Calculated properties

Compound	Space group	Case	Method	Remark	Result
SiCl3N(C(CH3)(NCH3))(CH3) adsorbed on Ni-terminated δ-Ni2Si(100) (axes b < a < c)	-	-	detailed balance with unit sticking on r2SCAN+rVV10//rev-vdW-DF2	the same calculation in rev-vdW-DF2 missed its lab check on binding energies; a lower, chelated state may have been missed; some starts fell apart, so it may be short-lived	log10 of the desorption rate constant in s⁻¹ (200 °C) 1.7; log10 of the desorption rate constant in s⁻¹ (300 °C) 4.8; log10 of the desorption rate constant in s⁻¹ (400 °C) 6.9
formation of ZnF2⁺, ZnF2 and 2 outgoing electrons by electron impact on gas-phase [ZnF2]2	-	-	B2GP-PLYP-D3(BJ)//ωB97X-D3(BJ)	not checked against measurements	thermochemical threshold energy at 0 K 15.03 eV
aqueous species B(NH2)(OH)–NHB(NH2)2	-	before reaction begins at the bond denoted by the dash	ωB97M-V/SMD//B3LYP-D4	-	B-N Wiberg bond order (bond to the leaving group) 1.01; intrinsic atomic orbital charge on the central B 0.83 e; intrinsic atomic orbital charge on the leaving N -0.87 e; HOMO energy -9.038 eV; LUMO energy (may be a diffuse state) 0.592 eV
the reaction CoH(PF3)* → CoH* + PF3* on Co(0001)	-	-	harmonic transition-state theory on RPBE//rev-vdW-DF2	-	log10 of the backward rate constant in s⁻¹ (300 °C, per site at unit coverages) 8.1
AlN (wurtzite), Ca content 8.33% and Zr content 8.33% of cation sites	-	cell and ions relaxed to zero stress, one Al40Ca4Zr4N48 SQS cell, single ferroelectric domain	LDA	not checked against measurements	piezoelectric constant e33 1.93 C/m²; piezoelectric constant e31 -0.72 C/m²; piezoelectric constant e15 -0.40 C/m²; piezoelectric constant e31,f of a clamped film -1.59 C/m²
gaseous AsOCl3⁻	-	doublet, anion of: trichlorooxoarsenic	ωB97X-D3(BJ)	-	As-O distance 1.615 Å; shortest As-Cl distance (center to ligand) 2.247 Å; longest As-Cl distance (center to ligand) 2.376 Å; smallest Cl-As-Cl angle 100 degrees; largest Cl-As-Cl angle 130 degrees; Cl-As-O angle 108 degrees
gaseous GeCl2(PH3)	-	name: dichloro(phosphine)germanium	ωB97M-V without VV10//ωB97X-D3(BJ)	-	dipole moment 4.58 D
zinc-blende GeSi	F-43m	Co on Si's site	r2SCAN with HSE06 band edges	unreliable, as a larger cell changes the relaxation energy greatly; this method missed its lab check on levels	mean phonon energy (electron capture at charge 0) 32 meV
gaseous Co(acac)(CO)2	-	acac: acetylacetonato	ωB97M-V//PBE0-D3(BJ)	a ground state's spin is unsure	energy of the singlet relative to the triplet 7.5 kJ/mol
rocksalt MgO	-	Fe in an interstitial position (Fe_{i}), 1 × 10^20 defects per cm^3, each with charge +2 and 4 unpaired electrons, no phonon scattering by free carriers	r2SCAN + T-matrix and Boltzmann transport	this method missed its lab check on dopants that give free carriers; the defect's scattering is probably a little low; leaves out scattering by the defect's spin or reorientation; rough, as an atom is too loosely held to be harmonic	mean phonon-defect scattering rate from the force-constant change alone (2 THz) 280 ns⁻¹; mean phonon-defect scattering rate from the force-constant change alone (3 THz) 350 ns⁻¹; mean phonon-defect scattering rate from the force-constant change alone (4 THz) 240 ns⁻¹; mean phonon-defect scattering rate from the force-constant change alone (6 THz) 260 ns⁻¹; mean phonon-defect scattering rate from the force-constant change alone (8 THz) 240 ns⁻¹; mean phonon-defect scattering rate from the force-constant change alone (12 THz) 300 ns⁻¹
gaseous Si(SiH3)F2	-	name: difluoro(silyl)silicon	PBE0-D3(BJ)//ωB97X-D3(BJ)	not checked against measurements	vertical ionization energy 8.63 eV; vertical electron affinity 1.21 eV; adiabatic electron affinity 1.86 eV; anion vertical detachment energy 2.37 eV
amorphous InGaZnO4 of low density (5.53 g/cm³)	-	Zn atom (bonded to 4 O; 2.54 Å from the defect) at interstitial H (charge -1; as a hydroxyl; nearest metals Zn at 2.5 Å, Zn at 2.5 Å, Zn at 2.7 Å, Zn at 3.2 Å and Zn at 3.6 Å)	LAK on r2SCAN geometries	such values missed their lab check; a learned potential made the glass; it may ionize in a larger cell; metals trap two of the electrons, and in HSE06 such forms are almost never as stable as charge +1; includes a lasting rearrangement of the glass	quadrupole coupling C_Q of ⁶⁷Zn 22.9 MHz
Al2O3 (amorphous) on (11-20) ZnO	-	O atom (bonded to 3 Al at 1.82 to 1.89 Å; 1.9 Å into the amorphous Al2O3 from the interface) in a stack	r2SCAN ΔSCF on HSE06 geometries	atoms' shifts narrowly missed their lab check; one small model of the interface; includes this model's interface dipole	core-level O 1s binding-energy shift (relative to the mean line inside the ZnO) 0.50 eV
tetragonal HfO2 (P42/nmc) doped with nitrogen on 3.12% of the anion sites, charge-balanced by oxygen vacancies on 1.56% of the O sites	-	Hf32O61N2 supercell in its lowest-energy orientation, clamped to the +2% biaxially strained (111) plane of the polar phase	r²SCAN	the same calculation in r2SCAN+rVV10 missed its lab check; the tetragonal cell is distorted, and is tetragonal only on average	mean static permittivity (at fixed strain) 27.7; static permittivity normal to the film (at fixed strain, with its fourfold axis at about 55° to the film's normal) 25.5; lowest principal static permittivity (at fixed strain) 20.4; middle principal static permittivity (at fixed strain) 30.1; highest principal static permittivity (at fixed strain) 32.5
conversion of surface-bound Al(CH3)2 and MoCl4 into surface-bound Al(CH3)2Cl and MoCl3 on Mo(110)	-	-	harmonic transition-state theory on rev-vdW-DF2	this method missed its lab check on barriers; close to its periodic image, so may depend on the cell's size; only an estimate, as no saddle converged	log10 of the forward rate constant in s⁻¹ (200 °C, per site at unit coverages) 5.3; log10 of the forward rate constant in s⁻¹ (300 °C, per site at unit coverages) 6.5; log10 of the forward rate constant in s⁻¹ (400 °C, per site at unit coverages) 7.4; log10 of the backward rate constant in s⁻¹ (300 °C, per site at unit coverages) 13.1
hydroxylated m-ZrO2(-111) slab carrying 4.5 bridging OH per nm²	-	reaction O-H* + MoO2Cl2 → O-MoOCl2(OH)*, 1.33 nm² supercell	r2SCAN+rVV10	this method missed its lab check on barriers; includes a rearrangement of the surface	activation barrier (from the adsorbed state) 1.21 eV
gas-phase reaction AsH2(vinyl) → AsH3 + C2H2	-	-	CCSD(T)//PBE0-D3(BJ)	not checked against measurements	activation enthalpy at 298 K (one step) 366.9 kJ/mol
gas-phase reaction Co(acac)2 → Co(acac)(CH3) + CH3C(O)CHCO	-	acac: acetylacetonate	transition-state theory on r2SCAN-D4//PBE0-D3(BJ) with Lindemann falloff	the same calculation in ωB97M-V missed its lab check on main-group rates; the saddle lies below the separated products; a bond opens before this saddle, over an unknown barrier	log10 of an upper bound on the rate constant in s⁻¹ (300 °C, in 100 Pa of N2) -6.2
anatase TiO2 supercell of 8 formula units with 2 Ti replaced by Dy and 1 O vacancy	-	energetically preferred among sampled configurations, mechanically free, P1 structure	GGA-PBEsol	not checked against measurements; the anatase cell is probably only metastable; the anatase cell is partly reconstructed	lowest zone-center optical phonon (23-atom cell, no LO-TO splitting) 59 cm-1; highest zone-center optical phonon (23-atom cell, no LO-TO splitting) 911 cm-1
H-saturated 4H-SiC(0001)	-	reaction H* + H* → H2(g) (recombinative desorption) at two neighbouring top atoms (Si-H and Si-H), 0.98 nm² surface cell	transition-state theory on RPBE//r2SCAN+rVV10	r2SCAN+rVV10 missed its lab check on barriers; a spin crossing wasn't calculated	log10 of the rate constant of crossing the barrier in s⁻¹ (1100 °C) 4.6; log10 of the rate constant of crossing the barrier in s⁻¹ (1350 °C) 6.3; log10 of the rate constant of crossing the barrier in s⁻¹ (1600 °C) 7.5
the gas-phase dissociative ionization e⁻ + SiH2BrI → SiH2Br + I⁺ + 2 e⁻	-	-	PBE0-D3(BJ)//ωB97X-D3(BJ)	not checked against measurements	thermochemical threshold energy at 0 K 13.46 eV
Ge-substituted Pca2₁ Hf0.5Zr0.5O2, 6.25% of cation sites	-	film constrained in plane to the (001) net of the polar phase, biaxially strained by -1%, own lowest-energy orientation, alloy modeled by one Hf15Zr15Ge2O64 SQS	r2SCAN+rVV10	not checked against measurements	shortest edge of the pseudocubic cell 4.968 Å; middle edge of the pseudocubic cell 5.081 Å; longest edge of the pseudocubic cell 5.225 Å
amorphous silicon nitride with 20 at.% incorporated H (SiN:H, simulated as Si44N62H26)	-	one triplet O2 molecule, one cell's bottleneck, 7 Si/7 N ring, center 1.27 Å from nearest undisplaced glass atom, min. contact O–H 1.76 Å	r2SCAN+rVV10	the glass is a bond-switching model; the search can miss sites where the gas takes an electron or reacts; for the intact gas, which may also react with the glass; the gas is partly an ion, which semilocal DFT favours; some of the gas's spin passes to the glass	length of the hop over the barrier 6.5 Å; largest net move of an atom of the glass in the hop over the barrier 1.3 Å; barrier of that single hop from its shallower side (at coarser settings) 2.85 eV; barrier of that single hop from its deeper side (at coarser settings) 3.25 eV
Al(CH3)2Cl adsorbed on Al-terminated θ-CuAl2(001) precovered with 2.2 acac per nm²	-	1.83 nm² cell, acac: acetylacetonate	r2SCAN+rVV10//rev-vdW-DF2	the same calculation in rev-vdW-DF2 missed its lab check on clean surfaces; the surface itself rearranges; the layer has a lower arrangement that the search missed	adsorption energy (negative if bound) -1.57 eV